Computed values

LMBJ run on α-magnesium sesquicarbide, (001) biaxial strain, ε = +1% (remark: doubtful) finished: orientationally averaged effective hole mass (harmonic average) = 1.394 m_e
DFT (LDA) run on GeTiO4 (space group C2) (remark: doubtful) finished: orientationally averaged effective hole mass (harmonic average) = 2.748 m_e
DFT (LDA) run on GeH3Cl (chlorogermane) (space group Cmc21) (remark: doubtful) finished: orientationally averaged effective hole mass (harmonic average) = 1.542 m_e
LDA+U run on C8H4Cr2S8P2 (space group Cmce) finished: orientationally averaged effective hole mass (harmonic average) = 1.226 m_e
DFT (LDA) run on GeIF3 (space group Cmc21), at 3 GPa (remark: doubtful) finished: orientationally averaged effective hole mass (harmonic average) = 0.974 m_e
mBEEF run on SrSnS2 (space group Pmc21) finished: orientationally averaged effective hole mass (harmonic average) = 0.186 m_e, total energy with respect to the Amm2 structure = -48.31 meV/atom
BLYP+D3 run on C10H12O8 (space group P-1), 1.5 GPa (remark: doubtful) finished: orientationally averaged effective hole mass (harmonic average) = 4.956 m_e
DFT-PBEsol run on Zn2SiS4 (space group I-42d) finished: orientationally averaged effective hole mass (harmonic average) = 1.487 m_e
DFT (r2SCAN) run on NaAu3TiTe4 (space group P-43m) finished: orientationally averaged effective hole mass (harmonic average) = 0.307 m_e
DFT (r2SCAN) run on La2Ti2O7 (lanthanum dititanate) (space group C2/m) (remark: doubtful) finished: orientationally averaged effective hole mass (harmonic average) = 1.609 m_e
DFT-PBEsol run on Zn3Hg2S4Se (space group I-4m2) finished: orientationally averaged effective hole mass (harmonic average) = 0.151 m_e
DFT (r2SCAN) run on NaLiZnTe2 (space group P3m1), +3% biaxial strain in the (0001) plane, other dimensions held finished: orientationally averaged effective hole mass (harmonic average) = 0.450 m_e, total energy per atom referenced to zero strain = 10.63 meV/atom, average in-plane stress (σ_xx + σ_yy)/2 (tensile > 0) = 2.099 GPa
r²SCAN+D3(BJ) run on GaB3N4 (space group Imm2), 6 GPa (remark: doubtful) finished: orientationally averaged effective hole mass (harmonic average) = 0.744 m_e
DFT (r2SCAN) run on Ag2YGaGeO6 (space group C2) finished: orientationally averaged effective hole mass (harmonic average) = 1.694 m_e
TASK run on SiSe2 (silicon diselenide) (space group P-3m1), +2.25% (0001) biaxial strain, out-of-plane dimension fixed finished: orientationally averaged effective hole mass (harmonic average) = 0.490 m_e
DFT (LDA) run on C4H10F4SiS2 (space group P21/c), cell parameters taken from C4H10F4GeS2 (remark: doubtful) finished: orientationally averaged effective hole mass (harmonic average) = 7.744 m_e
DFT-PBEsol run on gamma-Ge3N4 (space group Fd-3m), -2.4% biaxial strain in the (110) plane finished: orientationally averaged effective hole mass (harmonic average) = 0.875 m_e, optical transition energy (median) = 7.966 eV, average in-plane stress (σ_xx + σ_yy)/2 (tensile > 0) = -14.40 GPa
HLE16 run on CaTiIrGa (space group F-43m) (remark: doubtful) finished: orientationally averaged effective hole mass (harmonic average) = 0.758 m_e
hybrid DFT (HSE06) run on HgCoC4N4Se4 (space group I-4) finished: orientationally averaged effective hole mass (harmonic average) = 1.684 m_e, maximum local spin moment = 2.512 μB
DFT-PBEsol run on PbZrO3 (PZO) (space group Amm2), ε_[001] = -0.75%, uniaxial finished: orientationally averaged effective hole mass (harmonic average) = 0.570 m_e, total energy per atom referenced to zero strain = 0.351 meV/atom, stress along the uniaxial loading direction (positive for tension) = -1.042 GPa
DFT-PBEsol run on Na2CdGeS4 (space group I-42m) finished: orientationally averaged effective hole mass (harmonic average) = 1.385 m_e, modulus of rigidity (Hill average) = 6.90 GPa, Hill-averaged Young's modulus = 19.57 GPa, C11 = 47.24 GPa, C12 = 40.27 GPa
hybrid DFT (HSE06) run on GaBN2 (space group P-4m2), ε_[110] = +2%, uniaxial (remark: doubtful: the result may have an error that comes from the set-up or the analysis) finished: orientationally averaged effective hole mass (harmonic average) = 0.546 m_e
DFT (LDA) run on tetragonal perovskite potassium niobate, +1.8% shear, axes [110] and [001] (remark: doubtful) finished: orientationally averaged effective hole mass (harmonic average) = 1.404 m_e
r²SCAN+rVV10 run on C12H16CdN2S8 (space group C2/m), (010) biaxial strain, ε = -0.8% (remark: doubtful) finished: orientationally averaged effective hole mass (harmonic average) = 2.850 m_e
DFT-PBEsol run on AgNCO (space group R3m) finished: orientationally averaged effective hole mass (harmonic average) = 1.246 m_e
rVV10 run on C28H14O6 (space group P21/c), at 8 GPa (remark: doubtful: the cell isn't fully relaxed) finished: orientationally averaged effective hole mass (harmonic average) = 1.399 m_e
rev-vdW-DF2 run on C3ClN (space group P21/m) (remark: doubtful) finished: orientationally averaged effective hole mass (harmonic average) = 1.482 m_e
DFT-PBEsol run on GeO2 (germania) (space group C2/m), ε_[001] = +1%, uniaxial (remark: doubtful) finished: orientationally averaged effective hole mass (harmonic average) = 3.797 m_e
mTASK run on ScAl2Ga2N5 (space group Imm2) finished: orientationally averaged effective hole mass (harmonic average) = 0.817 m_e
AK13 run on C3H7PO2 (space group P-1), 2 GPa finished: orientationally averaged effective hole mass (harmonic average) = 3.572 m_e
DFT-PBEsol run on Sr3AsClBr2 (space group P4/mmm), (001) biaxial strain, ε = +0.5% finished: orientationally averaged effective hole mass (harmonic average) = 0.351 m_e, total energy per atom referenced to zero strain = 0.481 meV/atom, average in-plane stress (σ_xx + σ_yy)/2 (tensile > 0) = 0.436 GPa
DFT (r2SCAN) run on Sn2Pb3Se2Te3 (space group Imm2) finished: orientationally averaged effective hole mass (harmonic average) = 0.080 m_e